Simulation summary

La3Pb2Na3Se8 (space group C222, no. 21) (temperature: 300, doping: 18) was studied in r²SCAN, where its complexity factor Nv*K* at room temperature for hole doping of 10¹⁸ cm⁻³ equals 3.9, its maximum p-type power factor at room temperature (τ = 10 fs) equals 8.5 μW/(cm K²), its doping-optimized p-type power factor along the most favorable axis at room temperature for a 10 fs scattering time equals 12.9 μW/(cm K²) and its ratio of the maximum p-type power factor along the best axis to the worst-axis power factor at the same carrier concentration and 300 K equals 124.8.

HfAgTlTe3 (space group Cmcm, no. 63) was studied in HSE06, where its calculated direct band gap equals 0.56 eV.

Within PBEsol, Y2B3C5 (space group Amm2, no. 38) is found to have a ρ_calc of 4.58 g/cc and a density of states at the Fermi level of 0.19 per eV per atom.

ThMn2Al5 (space group Immm) was studied in r²SCAN, where its largest local moment equals 3.04 μ_B, its magnetization equals 0.48 T, its unsigned degree of spin polarisation at EF equals 29 % and its lowest energy among non-FM spin configurations, referenced to FM equals 14 meV per magnetic atom.

Sn4In (space group Cmmm, no. 65) was studied in r²SCAN, from the optical spectrum, where its conduction-electron plasma energy equals 9.00 eV.

HfRuP (space group P-62m) was studied in r²SCAN, where its width of the energy window where the principal components of Re ε differ in sign equals 0.00 eV, its CIELAB chroma C*ab equals 2, its CIE 1976 lightness (L*) equals 77, its a* (redness/greenness) equals -1, its b* equals 2 and its minimum plasma frequency over polarization directions equals 2.05 eV.

Within r²SCAN+rVV10, Zr4P3Te2 (space group R3m, no. 160) is found to have a spin polarization of the current (negative for minority spin) of 0.0 %, a vF (rms) of 4.51 10⁵ m/s, a minimum plasma energy ħω_p over all directions of 1.49 eV, a bulk resistivity times mean free path, ρ0λ of 28.4 10⁻¹⁶ Ω m², a resistivity times electron mean free path along the axis where the product is smallest of 21.5 10⁻¹⁶ Ω m² and a ρλ along the worst axis of 79.3 10⁻¹⁶ Ω m².

chalcopyrite ZnSiAs2 (space group I-42d) was studied in r²SCAN+D4, where its ρ_calc equals 4.76 g/cc and its E_compound − E_competing phases equals -112 meV/atom. Measurements on it find a density of 4.69 g/cm³ (chalcopyrite, pycnometric).

Within PBEsol, Bi2Ba (space group P21/m, no. 11) is found to have a full-QHA αV/3 at room temperature (PBEsol) of 18.6 ×10⁻⁶ K⁻¹, a fraction of the positive thermal expansion canceled by negative-Grüneisen modes at room temperature (PBEsol) of 0.0 % and a (∂T/∂P)_S at room temperature from PBEsol of 13.2 K/GPa.

Within r²SCAN+rVV10, Cs2SeI6 (space group Fm-3m, no. 225) is found to have a ΔHf of -0.85 eV/atom.

Within r²SCAN+rVV10, RbFeSe2 (space group P42/mmc) is found to have a ΔHf of -0.85 eV/atom.

LuCaNaH6 (space group P-6, no. 174) was studied in r²SCAN, where its ΔHf equals -0.61 eV/atom.